silver atom replacing molybdenum in a free-standing 2H-MoSe2 monolayer by rev-vdW-DF2 -> favoured charge state q for E_F in the middle of the gap 0.00 e
Ag-for-N substitution in a suspended h-BN monolayer by rev-vdW-DF2 -> favoured charge state q for E_F in the middle of the gap 0.00 e
an adatom of Au on free-standing monolayer WS2 (2H) under 2% biaxial tension by DFT-HSE06 -> favoured charge state q for E_F in the middle of the gap 0.00 e, stable charge state, max. 1 e, lowest accessible stable charge state q 0.00 e